[r²SCAN+rVV10] CaBeSi (space group I4_1md, #109): density = 2.29 g/cm3, E_coh = 3.97 eV/atom, total density of states (TDOS) at EF = 0.337 per eV per atom
[r²SCAN+rVV10] CsRbSn2Br6 (space group Amm2, #38): conduction-band density of states effective mass = 0.40 m0, smallest principal value of the conduction-band effective mass tensor = 0.07 m0, heaviest principal electron mass = 1.08 m0, splitting between the lowest and next conduction bands at the conduction band minimum = 0.26 eV, m*_DOS,h = 0.11 m0, minimum eigenvalue of the hole effective-mass tensor = 0.09 m0
[r²SCAN+rVV10] K2HgSiSe4 (space group I-42m, #121): calculated band gap = 2.2 eV
[DFT (PBE)] LuBN (space group Cmcm, #63), wavelength: 633, thickness: 10: b* (yellowness/blueness) = -8, CIELAB chroma = 10, solar absorptance of a flat surface = 56 %, VLT of a 10 nm film = 67 %, width of the photon-energy range with indefinite permittivity = 0.42 eV
[r²SCAN+D4] HfSeCl2 (space group Immm, #71): density = 5.14 g/cm3, formation energy with respect to competing phases = 225 meV/atom
[DFT (r2SCAN)] HfTiBe2 (space group Fm-3m, #225): total magnetic moment per atom = 0.0 μ_B/atom
[r²SCAN+rVV10] AlGePo (space group R-3m): formation energy from the elements = -0.2 eV/atom
[r²SCAN+rVV10] RbI3Cl2 (space group P2_1/m, #11): average volume per atom = 38 Å³/atom
[DFT (r2SCAN)] Al(N3)Cl2 (space group C2/m): ion-clamped dielectric constant = 2.92
[DFT (PBE)] NaCu2Si (space group R-3m, #166): calculated band gap = 0.0 eV
[r²SCAN+rVV10] Ba3WO3N2 (space group Cc, #9): formation energy from the elements = -2.2 eV/atom
[r²SCAN, of the electrons alone, at long wavelengths] LiBO2 (space group C2): refractive index = 1.652, birefringence Δn = 0.024
[hybrid DFT (HSE06)] NbCl2F2 (space group Immm, #71): calculated Eg (direct) = 3.07 eV
[r²SCAN+rVV10 with independent particles and HSE06's gap, where absorption reaches 1 per μm] niobium oxide dibromide (space group C2, #5), gap: HSE06, wavelength: 589, thickness: 500 (remark: by direct transitions alone, 0.33 eV above the indirect gap): threshold energy hν for an absorption coefficient of 1 per micron = 2.11 eV
[PBEsol, quasi-harmonic to first order] CdIn (space group P4/mmm, #123): average linear thermal expansion coefficient at 300 K (PBEsol) = 35.4 10⁻⁶/K, GGA-PBEsol mean Grüneisen coefficient at 300 K = 2.75, PBEsol temperature derivative of pressure at constant volume at 300 K = 4.87 MPa/K
[DD-r²SCANH with spin-orbit coupling] sulvanite (Cu3VS4): DD-r²SCANH Eg(min. direct) − Eg(fundamental) = 0.38 eV